Computed values

Nb2Cr3Al (space group R-3m), Cd substituting for Al, 1 in 4 | r2SCAN | lattice constant a: 4.824 Å | length of lattice vector c: 12.79 Å | average distance from the dopant site to its 12 nearest neighbors: 2.738 Å | relative change in volume per atom: 1.414 %
MnAl12 (space group Im-3), Pb substituting for Al, 1 in 24 | r2SCAN | ΔE_sub: 1.63 eV
monoclinic NaTlS2 (space group C2/m) | HSE06 | V/N: 22.1 Å³/atom
Sr2Mn2OSe2F2 (space group I4/mmm), As substituting for Se, 1 in 8 | PBEsol+DMFT | largest long-lived d-shell local moment in the paramagnetic state: 4.763 Bohr magnetons | max. d-shell μ_inst: 4.788 Bohr magnetons
(11-20)-oriented rhombohedral Ir2CoPt surface (space group R3m), film thickness 4.0 Å | PBEsol | surface formation energy: 2.90 J/m2
rhombohedral KNaLiAu3P2 (space group R3m) | AM05 (remark: doubtful: the cell and its end members may not have kept one structure) | alloy formation enthalpy from the R-3m parent compounds KNa2Au3P2 and KLi2Au3P2: 4.675 meV atom⁻¹
RuBC (space group Amm2) | vdW-DF3-opt1 | N(E) within ~0.4 eV of E_F: 0.614 states/eV per atom
cubic ScZrZn2 (space group Fm-3m) | OFR2 | N(E) within ~0.2 eV of E_F: 0.884 states/eV per atom | average v_F: 2.558 10⁵ m/s
orthorhombic TaRhP (space group Pnma), S at the P position, 1/8 substitution | r²SCAN+SOC | N(E) within ~0.4 eV of E_F: 0.509 states/eV per atom
(101)-oriented tetragonal KRh2P2 surface (space group I4/mmm), film thickness 7.4 Å | vdW-DF3-opt1 | WF: 4.59 eV
(11-20)-oriented rhombohedral Hf2AlN surface (space group R-3m), film thickness 9.5 Å | r2SCAN | average distance from each atom to its closest neighbor: 2.348 Å | distance between the top and bottom atomic planes of the slab: 7.911 Å | shortest interatomic contact: 2.096 Å
monoclinic Y8Sb3Te4 (space group C2/m), S at the Te position (site 3 of 3), 1/8 substitution | HSEsol | N(E) within ~0.4 eV of E_F: 0.366 states/eV per atom
trigonal Sr2Ag6In (space group P-3m1) | r2SCAN | lattice constant a: 6.210 Å | length of lattice vector c: 6.251 Å | ρ_calc: 7.455 g/cm^3 | average distance from each atom to its closest neighbor: 2.930 Å | average distance from Sr to its 18 nearest neighbors: 3.578 Å
hexagonal LaZnSi (space group P63/mmc), Li at the Zn position, 1/12 substitution | r2SCAN | N(E) within ~0.4 eV of E_F: 0.561 states/eV per atom
orthorhombic SrZrO3 (space group Pnma) | DD-PBE0 | calculated width of the largest electronic gap close to E_F: 5.930 eV | calculated gap between the highest occupied and lowest unoccupied levels: 5.930 eV
tetragonal Pt5NiGeSi2 (space group I-4m2) | PET-OMat-S (machine-learned potential) (remark: without LO-TO splitting) | highest-frequency Γ mode without LO–TO splitting: 380 cm-1